Calculated properties

## Cu₃Pt (No. 65)
DFT-PBEsol results
bulk resistivity at room temperature: 3.2 uOhm cm
experiment: Cu3Pt (disordered fcc (A1), Fm-3m): resistivity = 1.8 μΩ cm (298 K, phonon part only, residual resistivity subtracted)

## La2Ti4Pd3Rh (Amm2)
DFT-r2SCAN results
ΔH_f: -0.53 eV per atom